At the HSE06 hybrid DFT level, NaLi₄NBr₂ (R3̄m) shows a theoretical direct gap Eg,dir of 2.549 eV.
At the GGA-PBEsol level, AlGeSb (R3̄m) shows a bulk modulus B0 of 54 GPa.
According to r²SCAN+rVV10, ZnIn₂SnO₆ (R3) (-2.4% [0001] uniaxial strain) has a total energy per atom referenced to zero strain of 3.718 meV/atom and a uniaxial stress (+ tensile, − compressive) of -4.117 GPa.
According to r²SCAN+D3(BJ), double perovskite LiLa₂NbO₆ has a volume per atom of 12.7 A^3/atom.
According to GFN1-xTB (tight binding), Si₃C (Imm2) has a frequency of the lowest Γ-point optical mode (negative values denote imaginary frequencies) of 86.85 cm-1.
At the PET-OMat-S+D3(BJ) (machine-learned potential) level, CdZn₃S₄ (Amm2) shows an average lattice thermal conductivity at room temperature of 4.779 W m⁻¹ K⁻¹ and an average κL at room temperature (isotopically pure) of 4.891 W m⁻¹ K⁻¹.
According to SG4, wurtzite aluminum arsenide (P6₃mc) (-3.6% [0001] uniaxial strain) has a theoretical band gap of 1.14 eV. In the lab, unstrained AlAs (phase not stated) shows a band gap of 2.24 eV (4 K).
According to GGA-PBEsol, hafnium titanate (Pmn2₁) (fixed HfZrO₄ cell) has a theoretical band gap of 1.21 eV. When HfTiO4 (orthorhombic, Pbcn) is measured, the optical gap is 3.42 eV (film, annealed, indirect allowed transition, XPS Hf:Ti 0.38:0.62, optical absorption).
At the r2SCAN meta-GGA level, ScInN2 (R3m) shows a directionally averaged hole effective mass (harmonic mean) of 0.495 m₀.
According to r2SCAN meta-GGA, HfZrSn₂S₈ (C2/m) has a theoretical direct gap Eg,dir of 0.726 eV.
According to r²SCAN+rVV10, Pb₄O₂F₂IBr (Cmm2) has a directionally averaged hole effective mass (harmonic mean) of 1.263 m₀.
According to r2SCAN meta-GGA, HfSiC₂ (P6₃mc) has a volume per atom of 13.1 A^3/atom.